DFT results

formula & symmetry & system & method & remark & enthalpy of formation [eV/atom] & experimental value \\
\hline
Hf3Ti3Ir2 & R32 & - & r2SCAN & - & -0.53 & - \\
BAl$_{6}$P$_{2}$As$_{5}$ & Imm2, no. 44 & - & PET-OMAD-S (machine-learned potential) & - & -0.32 & - \\
AlCr$_{4}$N$_{3}$ & P6$_{3}$/mmc, no. 194 & - & r²SCAN+rVV10 & doubtful: it includes the strain energy of another functional's geometry & -0.61 & - \\
Al$_{2}$ZnW & I$\bar{4}$m2, no. 119 & - & HSE06 & doubtful: it includes the strain energy of another functional's geometry & -0.12 & - \\
VMgCl$_{6}$ & R$\bar{3}$, no. 148 & - & PBEsol & - & -1.37 & - \\
lithium peroxide (LiO) & P6$_{3}$/mmc, no. 194 & initial structure: wurtzite & LDA & - & -1.06 & Li2O2 (hexagonal, P63/mmc): formation enthalpy = -632.62 kJ/mol (298 K) \\
ZnFeSc$_{4}$ & P4/mmm, no. 123 & - & HSE06 & - & -0.05 & - \\
Ba$_{4}$TeSI$_{2}$ & P$\bar{1}$, no. 2 & - & HSE06 & doubtful: it includes the strain energy of another functional's geometry & -1.84 & - \\
Pt2ZnSi & P21/m & - & LDA & doubtful: it includes the strain energy of another functional's geometry & -0.54 & - \\
RbAuF6 & R-3 & - & r2SCAN & - & -1.69 & - \\
C$_{8}$O$_{4}$S$_{2}$ & Pca2$_{1}$, no. 29 & - & PBEsol+D3(BJ) & doubtful: it includes the strain energy of another functional's geometry & -0.08 & - \\
Cu$_{2}$Sr$_{3}$O$_{5}$ & Immm, no. 71 & - & r2SCAN & - & -2.18 & - \\
Cs2AgRhF6 & Fm-3m & - & PET-MAD-S 1.6 (machine-learned potential) & - & -2.29 & - \\
Ni$_{6}$PdIr$_{2}$Mn$_{3}$ & Pmm2, no. 25 & - & PET-OMat-S (machine-learned potential) & - & -0.13 & - \\
SnInCo & F$\bar{4}$3m, no. 216 & - & LDA & - & -0.10 & - \\
AuSbO$_{2}$ & R$\bar{3}$m, no. 166 & - & SevenNet-l3i5 (machine-learned potential) & - & -0.19 & - \\
yttrium dodecaboride (YB$_{12}$) & Fm$\bar{3}$m, no. 225 & - & PET-MAD-S 1.6 (machine-learned potential) & - & -0.28 & - \\
zirconium(IV) nitride (Zr$_{3}$N$_{4}$) & Pnma, no. 62 & - & LDA & doubtful: it includes the strain energy of another functional's geometry & -2.20 & - \\
PdYMg & P6$_{3}$/mmc, no. 194 & - & r2SCAN & - & -0.63 & - \\
MnGaAl3 & Imma & - & optPBE-vdW & doubtful: it includes the strain energy of another functional's geometry & -0.14 & - \\
Sr2Pt3AuSn4 & P-4m2 & - & SCAN & doubtful: it includes the strain energy of another functional's geometry & -0.90 & - \\
ZnCo$_{8}$Nb$_{3}$ & P3m1, no. 156 & - & PET-OMat-S (machine-learned potential) & - & -0.14 & - \\
lead iron tantalate (Pb$_{2}$FeTaO$_{6}$) & Pmm2, no. 25 & - & SCAN+rVV10 & not the ground state & -2.05 & - \\
Fe$_{3}$RuTa$_{4}$ & P4/mmm, no. 123 & - & r²SCAN+rVV10 & - & -0.15 & - \\